Calculated properties

compound & space group & case & functional & remark & smallest-magnitude principal value of the ²⁹Si hyperfine tensor [MHz] & ²⁹Si hyperfine parameter A$_2$ (principal values ordered by magnitude) [MHz] & ²⁹Si HF tensor principal value A$_{ii}$ (largest in magnitude) [MHz] \\
\hline
diamond cubic Si & Fd$\bar{3}$m & Co interstitial paired with C on a lattice site, charge 0, spin 1/2, about C2v symmetry, nucleus: Si with 4 Si at 2.35 to 2.36 Å, 4.56 Å from the atom with the most spin, mean of 4 alike & HSE & the isotropic part lacks core polarization & -9.87 & -10.1 & -13.7 \\
4H-SiC & - & F interstitial paired with substitutional F on the C site, 4H polytype, charge +1, spin 1/2, on the quasi-cubic site of C, about C1 symmetry, nucleus: Si with 1 F at 1.76 Å and 3 C at 1.83 to 1.85 Å, 3.51 Å from the atom with the most spin & HSE & probably depends on the cell's size; the isotropic part lacks core polarization & -5.06 & -5.24 & -28.5 \\